KScNb2O6 in Amm2, No. 38 by MACE-MPA-0 (machine-learned potential) => frequency of the lowest Γ-point optical mode (negative values denote imaginary frequencies) 42.50 1/cm
ordered Sn0.3Ge0.3Si0.4 in Imm2, No. 44, +1.5% uniaxial strain along [010] by DFT-PBE => calculated band gap 0.00 eV